Simulation summary

An oxygen-site vacancy in schafarzikite-type ZnSb2O4 (8h position, fractional coordinates 0.14, 0.4, 0) was studied in r2SCAN with HSE06 band edges (remark: further charges may be stable), where its (2+/0) defect level above the top of the valence band equals 2.15 eV and its (2+/0) defect level below the bottom of the conduction band equals 1.48 eV.
Within DFT (r2SCAN), tetragonal YSc2InO (101) [P4/mmm] (half a layer of YSc termination above ScInO) is found to have a perpendicular relaxation of the outermost yttrium atoms away from the slab's central plane of 0.08 angstrom and a perpendicular relaxation of the outermost scandium atoms away from the slab's central plane of -0.17 angstrom.
hexagonal Laves phase MgIr2 (0001) (half a layer of Ir termination above Mg) was studied in DFT (r2SCAN), where its surface energy σ equals 2.21 J/m².
Within r2SCAN+rVV10, tetragonal MgIn2SnAs4 (110) [I-42m] (MgSnAs2 termination above In2As2, from the bulk band edges) is found to have an ionization potential of 5.21 eV.
A dilute O solute on N's site in GaTi3N2 [P63/mmc] was studied in DFT (r2SCAN), where its ΔH_sol at saturation equals 0.31 eV and its volume difference relative to the pure host equals -0.6 Å³ per solute atom.
monoclinic Nb2Te3 (100) [C2/m] (Te termination above 2 Te) was studied in r2SCAN+rVV10, where its electron work function equals 4.73 eV.
Lithium substituting for cadmium in tetragonal AgCd2GaS4 [I-42m] (in the growth environment that most promotes this defect) was studied in r2SCAN with HSE06 band edges (remark: further charges may be stable), where its formation energy (EF = Eg/2) equals 0.28 eV.
Within r2SCAN+rVV10 with HSE06 band edges, a hydrogen-site vacancy in monoclinic C10H12La2O16 [P2_1/c] (4e site (0.3, 0.72, 0.01), in equilibrium with the decomposition products of the host) is found to have a formation energy in the +1 charge state with the Fermi level at the valence band maximum of -0.35 eV, a formation energy in the 0 charge state with the Fermi level at the valence band maximum of 1.14 eV and a formation energy in the -1 charge state with the Fermi level at the valence band maximum of 4.83 eV.
Within DD-RSH-CAM, S vacancy in In2Se2S [C2/m] (remark: further charges may be stable; The perfect crystal gains by a distortion that a defect or a carrier set off in another calculation, so it is probably unstable at 0 K, and these numbers are for the undistorted form) is found to have a (2+/0) defect level above the top of the valence band of 1.31 eV and a (2+/0) defect level below the bottom of the conduction band of 1.05 eV.
Within r2SCAN+rVV10 with HSE06 band edges, nickel substituting for scandium in orthorhombic ScOCl [Pmmn] (in the growth environment that most promotes this defect) (remark: further charges may be stable) is found to have a formation energy in the +1 charge state with the Fermi level at the valence band maximum of 0.87 eV, a formation energy in the 0 charge state with the Fermi level at the valence band maximum of 2.19 eV, a formation energy in the -1 charge state with the Fermi level at the valence band maximum of 3.92 eV, a formation energy in the -2 charge state with the Fermi level at the valence band maximum of 9.12 eV and a formation energy in the -3 charge state with the Fermi level at the valence band maximum of 14.66 eV.
A sodium-on-neodymium antisite in Ruddlesden–Popper NaNdTiO4 [P4/nmm] was studied in r2SCAN with HSE06 band edges (remark: The perfect crystal gains by a distortion that a defect or a carrier set off in another calculation, so it is probably unstable at 0 K, and these numbers are for the undistorted form), where its free-to-bound emission linewidth at 300 K (electron capture in charge state -1) equals 0.61 eV.
Within hybrid DFT (HSE06), trigonal SrZnNiF6 (10-12) [P-31c] (2 F termination above 2 F and ZnNi, from the bulk band edges) is found to have an ionization potential of 8.39 eV.
monoclinic Rb2ZrMo3O12 (100) [C2/c] (O termination above O and Rb) was studied in DFT (r2SCAN), where its directionally averaged tensile surface stress equals 0.2 N/m.
An yttrium-site vacancy in orthorhombic Y2TeSe2 [Immm] (in the growth environment that most promotes this defect) was studied in r2SCAN+rVV10 with HSE06 band edges, where its formation energy (EF = Eg/2) equals 2.81 eV.
A lanthanum-on-indium antisite in layered perovskite BaLa2In2O7 (in the growth environment that most promotes this defect) was studied in r2SCAN with HSE06 band edges, where its formation energy (EF = Eg/2) equals 1.14 eV.
A phosphorus-site vacancy in tetragonal ordered AlAs0.5P0.5 [P-4m2] was studied in r2SCAN with HSE06 band edges (remark: further charges may be stable), where its PL band width W(300 K) for hole capture by the 0 state equals 0.42 eV.